First-principles data

With r2SCAN+rVV10 with HSE06 band edges, we obtain for a film of tetragonal Fe2B(001) on tetragonal CaMoO4(001) (remark: this method failed a lab check: a barrier's change between two metals on one substrate) a Schottky barrier height for electrons of 0.345 eV and a Schottky barrier height for holes of 4.47 eV.
With HSE06+SOC, we obtain for the AlAs0.5625P0.4375/Al0.375Ga0.625As0.9375Sb0.0625 heterojunction, coherently strained to (110)-oriented GaAs a conduction-band offset (second layer minus the first layer) of 0.327 eV, a valence-band offset (first layer minus the second layer) of -0.653 eV, a calculated band gap of the first layer of 1.99 eV and a calculated band gap of the second layer of 1.66 eV.